First-principles data

CaMgAl2Si2N6(110) surface in P1
functional: DFT (r2SCAN)
remark: may be polar
surface energy per unit area: 1.97 J m-2

Mg2PtCu3(10-14) surface in R-3m
functional: DFT (r2SCAN)
surface energy per unit area: 1.58 J m-2

ThRu2Si2(105) surface in I4/mmm
functional: r2SCAN+rVV10
surface energy per unit area: 2.16 J m-2

CoV3N4(10-13) surface in P63/mmc
functional: DFT (r2SCAN)
surface energy per unit area: 2.71 J m-2

MoO3(11-23) surface in R3c
functional: r2SCAN+U
remark: may be polar
surface energy per unit area: 0.85 J m-2

Bi2Si3S9(10-12) surface in P63/m
functional: r2SCAN+rVV10
remark: perhaps lowered by a distortion
surface energy per unit area: 0.38 J m-2

Li3NbS4(213) surface in I-42m
functional: r2SCAN+rVV10
surface energy per unit area: 0.49 J m-2

Zr6CN(11-22) surface in P-31c
functional: DFT (r2SCAN)
surface energy per unit area: 1.84 J m-2

Mg3ZrSn4I18(0001) surface in P3
functional: DFT (r2SCAN)
surface energy per unit area: 0.02 J m-2

CrAl2C2(40-1) surface in C2
functional: DFT (r2SCAN)
surface energy per unit area: 1.76 J m-2

ZnMoN2(20-25) surface in P63mc
functional: DFT (r2SCAN)
surface energy per unit area: 2.30 J m-2

TlSbO2(010) surface in C2/c
functional: DFT (r2SCAN)
surface energy per unit area: 0.06 J m-2

Ba3Sc2Te2O12(110) surface in P-4m2
functional: DFT (r2SCAN)
remark: may be polar
surface energy per unit area: 1.21 J m-2

Co2FeSi in Fm-3m, (331) surface
functional: DFT (r2SCAN)
surface energy per unit area: 2.60 J m-2

PbZn8Be8Ge15N32(110) surface in P-4
functional: DFT (r2SCAN)
surface energy per unit area: 1.99 J m-2

Mg2RhN2(001) surface in I4/mmm
functional: DFT (r2SCAN)
surface energy per unit area: 0.94 J m-2

HfPt2(103) surface in I4/mmm
functional: DFT (r2SCAN)
surface energy per unit area: 1.91 J m-2

RePt2(01-12) surface in P-3m1
functional: r2SCAN+rVV10
surface energy per unit area: 2.54 J m-2

GaVF5(10-1) surface in C2/c
functional: r2SCAN+U
surface energy per unit area: 0.58 J m-2

CoBe in Pm-3m, (210) surface, no spin
functional: DFT (r2SCAN)
surface energy per unit area: 3.15 J m-2

BaSn2Bi in P4/mmm, (110) surface
functional: r2SCAN+rVV10
remark: perhaps lowered by a distortion
surface energy per unit area: 0.45 J m-2

Cs2Bi6O3S6Cl2 in C2/m, (100) surface
functional: DFT (r2SCAN)
surface energy per unit area: 0.07 J m-2

La2Mo3O12(11-2) surface in C2/c
functional: DFT (r2SCAN)
surface energy per unit area: 0.54 J m-2

Y5GaS4(110) surface in I4/m
functional: DFT (r2SCAN)
surface energy per unit area: 0.92 J m-2

Ni10Pd6B(100) surface in Im-3m
functional: DFT (r2SCAN)
surface energy per unit area: 1.89 J m-2

GdSc22AlTe12S24 in Pm, (010) surface
functional: r2SCAN+rVV10
surface energy per unit area: 0.52 J m-2

MgNbOsIr(331) surface in F-43m
functional: DFT (r2SCAN)
surface energy per unit area: 2.87 J m-2

Al2Te3(100) surface in Cc
functional: r2SCAN+rVV10
surface energy per unit area: 0.50 J m-2

ZrCuSi(013) surface in Pnma
functional: DFT (r2SCAN)
surface energy per unit area: 2.03 J m-2

Be2PN3 in Cc, (101) surface
functional: DFT (r2SCAN)
remark: may be polar
surface energy per unit area: 2.70 J m-2

Zn3(IO6)(IO3) in R3, (0001)-oriented surface
functional: DFT (r2SCAN)
remark: may be polar
surface energy per unit area: 0.54 J m-2

Pd4Pb(121) surface in I4/m
functional: DFT (r2SCAN)
surface energy per unit area: 1.13 J m-2